DFT results

Crystal	Symmetry	System	Method	Remark	Result	experiment
YAsS	Pnma	(010) surface, 3.8 Å film	r2SCAN	-	IP 5.3 eV	-
SrIrGaO6	P312	-	EV93	-	density of states N(E) averaged over approximately EF ± 0.2 eV 0.745 states/eV per atom	-
Cd₅PbS₂Se₄	Cm	neutral S vacancy (VS) (3-fold site), 36-atom cell	GW (G0W0@r2SCAN)	-	calculated widest DOS gap near the Fermi level EF 1.726 eV; calculated energy gap between occupied and unoccupied states 1.726 eV	-
Ga₂InN₂As	P3m1	neutral Ga vacancy (VGa) (next to 4 As), 48-atom cell	LDA	doubtful	net spin magnetic moment per cell 0.332 μ_B; largest on-site spin moment 0.033 μ_B	-
BeRbF₃	P2₁2₁2₁	neutral F vacancy (VF) (site 3 of 3), 40-atom cell, from the pure elements	r2SCAN+rVV10	-	formation energy E_f 7.1 eV	-
Ag₈Pd	I4/mmm	neutral Ag vacancy (VAg) (next to 10 Ag and 2 Pd), 27-atom cell, Pd-rich	SevenNet-l3i5 (machine-learned potential)	-	formation energy E_f 0.9 eV	-
CoB	I4₁/amd	(110) slab, 6.2 Å film	r2SCAN+rVV10	-	vacuum work function 5.4 eV	-
AlGaCu₂Te₄	I-42m	Zn substitutional on Cu (ZnCu), 1 in 8	HSE06	doubtful: it includes the strain energy of another functional's geometry	substitution energy 0.5 eV	-
Ga₄CoSc₅	P4/mmm	-	PBEsol	-	min. optical phonon freq. at Γ (imag. as negative) 64.53 1/cm	-
Rh₃Hf₂Y	P4/mmm	-	PBEsol	-	density of states N(E) averaged over approximately EF ± 0.4 eV 0.727 states/eV per atom	-
HfRuCo2B	P2/m	Ag substituting for Ru, 1 in 6	r2SCAN	-	cell length a 3.872 Å; unit-cell parameter b 3.873 Å; lattice parameter c 4.082 Å; doped-site bond distance d_avg, averaged over the 2 nearest neighbours 2.071 Å; lattice volume change on a per-atom basis 0.775 %	-
TlCo₂Se₂	I4/mmm	(101) slab, 7.3 Å film	BEEF-vdW	-	density of states N(E) averaged over approximately EF ± 0.2 eV 0.635 states/eV per atom; largest on-site spin moment 0.000 μ_B	-
Al₂Ga₂AsSb₃	Cm	(010) slab, 6.4 Å film	r2SCAN	-	IP 5.1 eV	-
AlNi₇	Fm-3m	-	WC	-	density of states N(E) averaged over approximately EF ± 0.4 eV 1.300 states/eV per atom; spin polarization near EF -36.24 %; largest on-site spin moment 0.465 μ_B	-
MoAs2	Cmc21	(110) surface, 9.3 Å film	WC	doubtful: it includes the strain energy of another functional's geometry	surface energy σ 1.7 J m-2	-
Al₂Sc	P6/mmm	-	r2SCAN	-	cell length a 4.464 Å; lattice parameter c 3.162 Å; mass density 3.010 g/cm³; average nearest-neighbor distance 2.726 Å; shortest interatomic contact 2.577 Å	Al2Sc (Fd-3m): density 3.017 g/cm³ (X-ray density)
Ca2HfIr3	P63/mmc	neutral Hf vacancy, 36-atom cell	r2SCAN+SOC	-	density of states N(E) averaged over approximately EF ± 0.4 eV 0.645 states/eV per atom	-
BaCaAu2Sb2	P-3m1	neutral Au vacancy, 24-atom cell, from the pure elements	r2SCAN	-	formation energy E_f 0.7 eV	-
KBe2BO3F2	R32	Ba substituting for K, 1 in 4	rSCAN	doubtful: it includes the strain energy of another functional's geometry	substitution energy 1.0 eV	-
ZrP₂O₇	Pnnm	(001) slab, 5.4 Å film	HSE03	-	electron affinity (EA) 4.6 eV	-
KCsS	P4/nmm	(100) slab, 7.6 Å film	HSEsol	doubtful: it includes the strain energy of another functional's geometry	surface energy σ 0.3 J m-2	-
Fe3Co2Ni	P3m1	(11-20) surface, 6.1 Å film	r2SCAN	not the ground state	calculated electronic band gap 0.0 eV	-
Sc4ZrCu	P4/mmm	Ni substituting for Cu, 1 in 4	r2SCAN	-	cell length a 3.192 Å; lattice parameter c 12.98 Å; doped-site bond distance d_avg, averaged over the 8 nearest neighbours 2.744 Å; lattice volume change on a per-atom basis -0.388 %	-
Nb5WMo4	P4/mmm	-	PET-OMAD-S (machine-learned potential)	without LO-TO splitting	highest-frequency Γ mode without LO–TO splitting 246 1/cm	-